Calculations on the As$_{\mathrm{O}}$ defect in zircon-type VGdO$_4$ (1/24 substitution) with DFT (PBEsol) yield a net magnetic moment of the simulation cell (spin only) of 43 Bohr magnetons and a maximum site-projected spin moment of 6.879 Bohr magnetons. Calculations on the Ag$_{\mathrm{Mg}}$ defect in karrooite (Ti$_2$MgO$_5$) (1/6 substitution) with r2SCAN meta-GGA yield a net magnetic moment of the simulation cell (spin only) of 1 Bohr magnetons and a maximum site-projected spin moment of 0.481 Bohr magnetons. Calculations on the O$_{\mathrm{P}}$ defect (site 3 of 3) in Al$_3$NP$_2$ (P$\bar{4}$m2, #115) (1/16 substitution) with DFT (PBEsol) (remark: doubtful) yield a net magnetic moment of the simulation cell (spin only) of 0.185 Bohr magnetons and a maximum site-projected spin moment of 0.003 Bohr magnetons. With DFT-LDA, we obtain for the neutral Cl$_{\mathrm{Br}}$ defect in RuCs$_2$Cl$_2$Br$_4$ (I4/mmm, #139) (36-atom simulation cell) a net magnetic moment of the simulation cell (spin only) of 7.999 Bohr magnetons and a maximum site-projected spin moment of 1.406 Bohr magnetons. Calculations on the Br$_{\mathrm{Se}}$ defect (next to 3 Cd and 1 Zn) in ZnCd$_2$SeTe$_2$ (P3m1, #156) (1/6 substitution) with HSE06 hybrid DFT (remark: doubtful: a missing or small moment may come from starting with too little spin, or none) yield a net magnetic moment of the simulation cell (spin only) of 0.000 Bohr magnetons and a maximum site-projected spin moment of 0.000 Bohr magnetons. Calculations on the Y$_{\mathrm{Am}}$ defect in a sheet of AmOBr (25% Y-doped) with PBEsol+U yield a net magnetic moment of the simulation cell (spin only) of 18 Bohr magnetons and a maximum site-projected spin moment of 5.317 Bohr magnetons. With r²SCAN+rVV10, we obtain for the W$_{\mathrm{Cd}}$ defect in stannite CdCu$_2$SiTe$_4$ (I$\bar{4}$2m, #121) (1/4 substitution) (remark: doubtful: the moment doesn't fit the electron count, so bands are partly filled on this k-mesh) a net magnetic moment of the simulation cell (spin only) of 1.852 Bohr magnetons and a maximum site-projected spin moment of 1.068 Bohr magnetons. With DFT (PBEsol), we obtain for the Pb$_{\mathrm{Ga}}$ defect (site 2 of 2) in Ga$_4$CaO$_7$ (C2/c, #15) (1/8 substitution) a net magnetic moment of the simulation cell (spin only) of 0.944 Bohr magnetons and a maximum site-projected spin moment of 0.186 Bohr magnetons. Calculations on the Fe$_{\mathrm{Co}}$ defect (7-fold site) in Co$_5$Ta$_4$Sb$_5$ (I$\bar{4}$, #82) (1/10 substitution) with r2SCAN meta-GGA yield a net magnetic moment of the simulation cell (spin only) of 1 Bohr magnetons and a maximum site-projected spin moment of 1.294 Bohr magnetons. Calculations on the neutral V$_{\mathrm{Ba}}$ defect (site 2 of 2) in Cr$_2$NbBa$_3$O$_9$ (P$\bar{3}$m1, #164) (30-atom simulation cell) with r2SCAN meta-GGA yield a net magnetic moment of the simulation cell (spin only) of 0.538 Bohr magnetons and a maximum site-projected spin moment of 2.437 Bohr magnetons. Calculations on the Na$_{\mathrm{Sr}}$ defect (site 2 of 2) in GaRuSr$_4$O$_8$ (Cmmm, #65) (12.5% Na-doped) with vdW-DF (remark: not the ground state) yield a net magnetic moment of the simulation cell (spin only) of 5 Bohr magnetons and a maximum site-projected spin moment of 1.497 Bohr magnetons. Calculations on a neutral Zn-on-Cr antisite in Zn2Cr3AlSe8 (R-3m) (28-atom cell) with r²SCAN+rVV10 (remark: doubtful: the moment doesn't fit the electron count, so bands are partly filled on this k-mesh) yield a net magnetic moment of the simulation cell (spin only) of 14.15 Bohr magnetons and a maximum site-projected spin moment of 3.031 Bohr magnetons. With DFT (PBEsol), we obtain for the Ti$_{\mathrm{Ta}}$ defect in Ta$_2$CuO$_6$ (Imm2, #44) (1/8 substitution) a net magnetic moment of the simulation cell (spin only) of 3 Bohr magnetons and a maximum site-projected spin moment of 0.575 Bohr magnetons. With optB86b-vdW+U, we obtain for the Nb$_{\mathrm{Si}}$ defect in CdI2-type SiS$_2$ (1/9 substitution) (remark: doubtful: the moment doesn't fit the electron count, so bands are partly filled on this k-mesh) a net magnetic moment of the simulation cell (spin only) of 0.799 Bohr magnetons and a maximum site-projected spin moment of 0.379 Bohr magnetons. Calculations on the neutral V$_{\mathrm{N}}$ defect (site 2 of 3) in WMnCa$_2$N$_4$ (Pmn2$_1$, #31) (32-atom simulation cell) with r²SCAN+rVV10 yield a net magnetic moment of the simulation cell (spin only) of 1 Bohr magnetons and a maximum site-projected spin moment of 4.058 Bohr magnetons. Calculations on the Ag$_{\mathrm{Ca}}$ defect in Sc$_4$MgCaO$_8$ (R3m, #160) (1/4 substitution) with r²SCAN+rVV10 yield a net magnetic moment of the simulation cell (spin only) of 1 Bohr magnetons and a maximum site-projected spin moment of 0.453 Bohr magnetons. With r2SCAN meta-GGA, we obtain for the Pt$_{\mathrm{B}}$ defect in cubic BAs (F$\bar{4}$3m, #216) (1/27 substitution) (remark: doubtful) a net magnetic moment of the simulation cell (spin only) of 0.184 Bohr magnetons and a maximum site-projected spin moment of 0.033 Bohr magnetons. With r2SCAN meta-GGA, we obtain for the Fe$_{\mathrm{Ti}}$ defect in TiZrBa$_2$O$_6$ (P4mm, #99) (1/4 substitution) a net magnetic moment of the simulation cell (spin only) of 4 Bohr magnetons and a maximum site-projected spin moment of 3.218 Bohr magnetons. Calculations on the neutral V$_{\mathrm{As}}$ defect (site 1 of 2) in Ga$_3$NPAs (P3m1, #156) (36-atom simulation cell) with optPBE-vdW (remark: doubtful) yield a net magnetic moment of the simulation cell (spin only) of 0.969 Bohr magnetons. Calculations on BiMg$_7$Te$_8$ (P$\bar{4}$m2, #115) (far configuration) with PBEsol+SOC (remark: doubtful) yield a net magnetic moment of the simulation cell (spin only) of 0.178 Bohr magnetons and a maximum site-projected spin moment of 0.022 Bohr magnetons. Calculations on the Rh$_{\mathrm{Sn}}$ defect in cubic perovskite SnBaO$_3$ (1/8 substitution) with OFR2 yield a net magnetic moment of the simulation cell (spin only) of 1 Bohr magnetons and a maximum site-projected spin moment of 0.560 Bohr magnetons. Calculations on the neutral Au$_{\mathrm{As}}$ defect (site 1 of 2) in AuSr$_8$As$_5$ (I$\bar{4}$, #82) (28-atom simulation cell) with TM (remark: doubtful: the moment doesn't fit the electron count, so bands are partly filled on this k-mesh) yield a net magnetic moment of the simulation cell (spin only) of 1.417 Bohr magnetons and a maximum site-projected spin moment of 0.043 Bohr magnetons. Calculations on Ag substituting for Mg (site 2 of 2) in MgSe (Pmmn) (1 in 24) with optB86b-vdW yield a net magnetic moment of the simulation cell (spin only) of 1.001 Bohr magnetons and a maximum site-projected spin moment of 0.182 Bohr magnetons. With AM05, we obtain for the F$_{\mathrm{O}}$ defect (site 4 of 8) in Ta$_2$AlLaO$_8$ (Cm, #8) (12.5% F-doped) (remark: doubtful) a net magnetic moment of the simulation cell (spin only) of 0.307 Bohr magnetons and a maximum site-projected spin moment of 0.045 Bohr magnetons.